Simulation summary

- reduced-density amorphous InGaZnO4 (ρ = 5.53 g cm⁻³), In atom (neighbours O at 2.04, 2.15, 2.17, 2.21 and 2.26 Å; nearest metal In at 3.07 Å; 4.82 Å from the defect) at an O vacancy (charge +1; the missing O was bonded to 1 In and 2 Ga; nearest metals Ga at 1.7 Å, In at 1.8 Å, Ga at 2.5 Å, Zn at 3.4 Å and In at 3.4 Å): HSE06 on r2SCAN geometries (remark: a learned potential made the glass; this form is never the stable one in HSE06) atomic s spin population ρ_s in the PAW sphere 0.004 electrons, α minus β p-electron population in the atom's PAW sphere 0.003 electrons, d contribution to the atomic spin moment inside the PAW sphere 0.001 electrons